First-principles data

crystal	symmetry	case	theory	remark	mean in-plane stress σ_∥ (positive = tensile) [GPa]
Cu₂ZnSiS₂Se₂	Fmm2, orthorhombic	under biaxial strain of -3% in the (001) plane, other dimensions fixed	DFT-r2SCAN	-	-6.067
InGa5As3Sb3	P3m1	+2.4% biaxial strain in the (0001) plane, other dimensions held	DFT-r2SCAN	-	3.080
W₂Mo₂S₇Se	P3m1, trigonal	ε_biax = -0.75% in the (0001) plane	SCAN+rVV10	-	-2.239
Sn₃Si₄C₃	R3m, rhombohedral	ε_biax = +2% in the (0001) plane	DFT-PBEsol	-	2.550
BN (boron nitride)	Fmm2, orthorhombic	ε_biax = +2% in the (010) plane	rev-vdW-DF2	-	19.55
ScAlO₃ (scandium aluminate)	P2₁/m, monoclinic	under biaxial strain of +3% in the (100) plane, other dimensions fixed	DFT-r2SCAN	-	10.14
Sb2O3	P21/c	-3.6% biaxial strain in the (010) plane, other dimensions held	r²SCAN+D3(BJ)	doubtful: it relaxed to a cell whose proportions differ from the given one's by over 8%	-5.048
Mo₃WO₁₂	Cm, monoclinic	ε_biax = +2.4% in the (001) plane	DFT-r2SCAN	doubtful: two programs disagree under PBEsol	1.672
Ag₁₀InSn	C2/m, monoclinic	ε_biax = -3% in the (001) plane	DFT-PBEsol	-	-2.278
IrSnTe	P2₁/c, monoclinic	under biaxial strain of -4.5% in the (001) plane, other dimensions fixed	DFT-PBEsol	-	-17.43
TaMoS3Te	P3m1	-2% biaxial strain in the (0001) plane	rVV10	-	-1.108
CaGe3S4	Pm	-2.4% biaxial strain in the (010) plane	DFT (LDA)	-	-2.249
In4N2PSb	P3m1	-1% biaxial strain in the (0001) plane	GAM	-	-0.962
WO₃ (tungstic oxide)	P4̄2₁m, tetragonal	under biaxial strain of -2.25% in the (100) plane, other dimensions fixed	DFT-r2SCAN	-	1.829
MnAl5	P-62m	+1.5% biaxial strain in the (0001) plane	DFT-r2SCAN	-	4.105
Pb2SeTe	P4/nmm	+2.4% biaxial strain in the (001) plane, other dimensions held	DFT-r2SCAN	-	2.630